First-principles data

According to PBEsol, a (0001)-oriented slab of CuPt₂ (thickness ≈ 13 Å, Ni substituted for the outermost Pt) has a work function of 5.02 eV.
At the BEEF-vdW level, the InAg₂Zr (110) surface (#225) (thickness t = 9.5 Å) shows a work function of 4.60 eV.
At the optPBE-vdW level, the HfSb₂ (101) surface (#140) (thickness t = 6.8 Å) shows a work function of 4.59 eV.
According to rMS-RPBEl, a (100)-oriented slab of CoSe₂ (ca. 9 Å thick) has a work function of 4.99 eV.
At the rev-vdW-DF2 level, the Sn₄Ir₃ (101̄1) surface (#166) (thickness t = 7.1 Å) shows a work function of 4.49 eV.
At the BEEF-vdW level, the (110) surface of La6Co2N (C2/m) (14.9 Å film) shows a work function of 2.74 eV.
According to PBEsol, the Pd₂Sr₂Ba (100) surface (#36) (thickness t = 6.7 Å) has a work function of 2.57 eV.
At the PBEsol level, a (110)-oriented slab of AgRhTi₄ (ca. 8 Å thick) (remark: doubtful: the cells may be in different spin or electronic states, so their differences needn't come from the stated change) shows a work function of 4.10 eV.
At the HSE06 level, the SnSc₂N (112̄0) surface (#166) (thickness t = 8.2 Å) shows a work function of 3.26 eV.
According to HSE06, the Al₃Ga₂Zn₂ (100) surface (#12) (thickness t = 11.4 Å) has a work function of 4.30 eV.
According to PBEsol, the (100) surface of YNiCuSi2 (I-4m2) (9.8 Å film) has a work function of 4.32 eV.
At the PBEsol level, the Cu₂La₂CaO₆ (101) surface (#139) (thickness t = 7.4 Å) shows a work function of 4.31 eV.
According to r²SCAN, the NiCo₂Hf₃Si₃ (112̄0) surface (#156) (thickness t = 7.9 Å) has a work function of 3.94 eV.
According to r²SCAN, a (101̄0)-oriented slab of W₆Ta (slab thickness ca. 10 Å, Miller indices {541} in the underlying cubic lattice, Re substitution at the outermost W positions) has a work function of 4.64 eV.
At the PBEsol level, the ZnBa (110) surface (#221) (thickness t = 11.3 Å) shows a work function of 2.54 eV.
According to PBEsol, the Al₇Ta₆ (101̄1) surface (#166) (thickness t = 8.7 Å) has a work function of 4.05 eV.
According to LDA, the Ni₂ScB₂C (100) surface (#139) (thickness t = 8.4 Å) has a work function of 4.54 eV.
According to r2SCAN+D4, the Ga₃MgCa (100) surface (#119) (thickness t = 8.5 Å) has a work function of 3.75 eV.
At the EV93 level, the (001) surface of HgS (Pmmn) (12.4 Å film) shows a work function of 4.89 eV.
At the LDA level, the (10-10) surface of Sc3FeGa3Sn2 (P-62m) (12.0 Å film) shows a work function of 3.62 eV.
At the HISS level, the GaAu₂Y₃ (110) surface (#123) (thickness t = 10.0 Å) shows a work function of 3.53 eV.
At the PBEsol level, the BaSi₂ (001) surface (#212) (thickness t = 8.3 Å) shows a work function of 3.38 eV.
At the vdW-DF level, the (101) surface of V3Ni2 (I4/mmm) (9.9 Å film) shows a work function of 3.97 eV.
At the r2SCAN+rVV10 level, the (11-20) surface of CrMoCN (P3m1) (8.3 Å film) shows a work function of 4.24 eV.